Calculations on Ti2Te3 in C2/m with r2SCAN+rVV10 yield a formation energy of -0.8 eV per atom. With r2SCAN+rVV10, we obtain for PtRh2Se5 in R-3m a mass density of 8.10 g/cm³, an E_hull (compound itself excluded from the hull) of 231 meV atom⁻¹, a cohesion energy of 4.17 eV per atom and a Fermi-level density of states of 0.50 per eV per atom. Calculations on Bi2WO5(O2) in Pca21 with r2SCAN+rVV10 yield a calculated minimum direct band gap of 1.58 eV. Calculations on magnesium dimolybdate in P-1 with r2SCAN meta-GGA yield a total magnetic moment per atom of 0.0 μB per atom. With r2SCAN+rVV10, we obtain for Zn2BeIn4Te9 in C2 a formation energy of -0.5 eV per atom. With r2SCAN meta-GGA, we obtain for ZrB8 in Cm a V/N of 8 Å³/atom. Calculations on MgMnVO4 in Imma with r2SCAN+U yield an elastic shear modulus of 64 GPa and an elastic modulus of 170 GPa. With r2SCAN+U, we obtain for BaCo2RuO5 in P1 a mass density of 6.18 g/cm³, an E_hull (compound itself excluded from the hull) of 52 meV atom⁻¹ and a Fermi-level density of states of 0.12 per eV per atom. Calculations on Pd7Pt6Cu19 in P4/mmm with r2SCAN meta-GGA yield an elastic shear modulus of 51 GPa and an elastic modulus of 140 GPa. With r2SCAN meta-GGA, we obtain for SrMoSiO6 in P2/c a V/N of 14 Å³/atom. Calculations on Heusler Pd2TiSn with r2SCAN+rVV10 yield a mass density of 9.64 g/cm³, an E_hull (compound itself excluded from the hull) of 17 meV atom⁻¹, a cohesion energy of 4.95 eV per atom and a Fermi-level density of states of 0.57 per eV per atom. With r2SCAN meta-GGA, we obtain for GdIn2O4 in R3m a total magnetic moment per atom of 0.0 μB per atom. With r2SCAN meta-GGA, we obtain for the (101) surface of Sr2Al2SiO7 in P21 a γ_surf of 1.2 J m⁻². Calculations on La4O5 in I4/m with r2SCAN meta-GGA yield a mass density of 6.37 g/cm³, an E_hull (compound itself excluded from the hull) of 210 meV atom⁻¹, a cohesion energy of 6.53 eV per atom and a Fermi-level density of states of 0.38 per eV per atom. With HSEsol, we obtain for α-stannous tungstate a calculated minimum direct band gap of 2.05 eV, a calculated Eg (with SOC) of 1.94 eV, a mass density of 7.58 g/cm³ and an E_hull (compound itself excluded from the hull) of 18 meV atom⁻¹. Experimentally, it has a band gap of 1.7 eV (α (orthorhombic), indirect, approximate). Experimentally, SnWO4 (β, cubic, P213) has a band gap of 2.6 eV. With r2SCAN+U, at 300 K with vibrations, we obtain for LuCuO3 in Pnma a vibrationally corrected r²SCAN+U equilibrium volume at 300 K of 10.98 Å³/atom. Calculations on Mg2CoO4 in Imma with r2SCAN+U yield a formation energy of -2.1 eV per atom. With r2SCAN+rVV10, we obtain for Sn3Se5 in P-3m1 a formation energy of -0.4 eV per atom. With r2SCAN meta-GGA, we obtain for Ti3Cr3GeSiSb in P-6 a mass density of 6.13 g/cm³, a cohesion energy of 4.39 eV per atom and a Fermi-level density of states of 0.346 per eV per atom. With r2SCAN+rVV10, we obtain for arsenopyrite-type RhP2 in P21/c a mass density of 6.08 g/cm³, an E_hull (compound itself excluded from the hull) of -46 meV atom⁻¹ and a cohesion energy of 5.05 eV per atom. In experiments on it, the density is 6.053 g/cm³ (arsenopyrite, 298 K). With r2SCAN meta-GGA, we obtain for SrNiF6 in R-3 a formation energy of -2.7 eV per atom. With HSE06 hybrid DFT, we obtain for Mn2SiO6 in P42/mnm a calculated minimum direct band gap of 2.18 eV, a mass density of 5.00 g/cm³ and an E_hull (compound itself excluded from the hull) of 68 meV atom⁻¹. Calculations on ZnAl2SnO5 in I4mm with r2SCAN+rVV10 yield a total magnetic moment per atom of 0.0 μB per atom. With r2SCAN+rVV10, we obtain for SbAsSe4 in Cm a total magnetic moment per atom of 0.0 μB per atom. With r2SCAN+U, we obtain for ZnNiRuO4 in Imma a largest atom-resolved magnetic moment of 1.64 μB, a magnetic polarization J of 0.00 T and an E(lowest non-FM order) − E(FM) of -50 meV per magnetic atom. Calculations on YNbF6 in C2/m with r2SCAN meta-GGA yield a formation energy of -3.7 eV per atom. Calculations on SrMnO2 in P63mc with r2SCAN meta-GGA yield a formation energy of -2.3 eV per atom. With r2SCAN+rVV10, we obtain for AlTaWO7 in P21/c a V/N of 11 Å³/atom. With r2SCAN meta-GGA, we obtain for FeAu2 in I4/mmm a total magnetic moment per atom of 0.0 μB per atom. With r2SCAN+U, we obtain for YCr2Mo5O12 in R3 a largest atom-resolved magnetic moment of 2.49 μB, a magnetic polarization J of 0.15 T and an E(lowest non-FM order) − E(FM) of -130.1 meV per magnetic atom. Calculations on Ge3TaSb23Se43 in P3 (ISPIN = 1) with r2SCAN+rVV10 yield a V/N of 41 Å³/atom. Calculations on SrScO in P2/m with r2SCAN meta-GGA yield a mass density of 3.07 g/cm³, an E_hull (compound itself excluded from the hull) of 45 meV atom⁻¹, a cohesion energy of 4.99 eV per atom and a Fermi-level density of states of 0.31 per eV per atom.